According to r2SCAN, TaTiC2 [R-3m, no. 166] has an occupation n_3d per Ti atom of 2.7, a Ti 3d-band center vs. EF (occupied states) of -3.78 eV, an occupation n_5d per Ta atom of 3.7, an occupation n_2p per C atom of 3.4 and a C 2p-band center vs. EF (occupied states) of -4.21 eV.
According to r2SCAN, Fe4CrTi5 [P4/mmm, no. 123] has an occupation n_3d per Ti atom of 2.9, a Ti 3d-band center vs. EF (occupied states) of -2.13 eV, an occupation n_3d per Cr atom of 5.2, a Cr 3d-band center vs. EF (occupied states) of -1.59 eV, an occupation n_3d per Fe atom of 7.0 and a Fe 3d-band center vs. EF (occupied states) of -1.89 eV.
At the r2SCAN+rVV10 level, Hg2AsF6 [C2/m, no. 12] shows an occupation n_5d per Hg atom of 10, a Hg 5d-band center vs. EF (occupied states) of -5.90 eV, an occupation n_4s per As atom of 0.6, an As 4s-band center vs. EF (occupied states) of -11.96 eV, an occupation n_4p per As atom of 0.9 and an As 4p-band center vs. EF (occupied states) of -8.19 eV.
According to r2SCAN, InPdEu [Pnma, no. 62] has an occupation n_5d per Eu atom of 1.6, a Eu 5d-band center vs. EF (occupied states) of -2.54 eV, an occupation n_4f per Eu atom of 6.8, a Eu 4f-band center vs. EF (occupied states) of -0.35 eV, an occupation n_4d per Pd atom of 9.3 and a Pd 4d-band center vs. EF (occupied states) of -3.07 eV.